crystal; space group; method; result
UHg2; P6/mmm, #191; HSE06; "DOS within ~0.2 eV of E_F 0.358 states/eV per atom; spin polarisation in the vicinity of the Fermi level 9.08 %; highest spin moment of any atom 2.790 Bohr magnetons"
Zr4CoPdP2; Pm; LDA; DOS within ~0.2 eV of E_F 0.713 states/eV per atom